Formula	Symmetry	Functional	Maximum ρλ over the transport axes [×10⁻¹⁶ Ω m²]
Ba8PdPt2In	P2/m	r²SCAN	73.4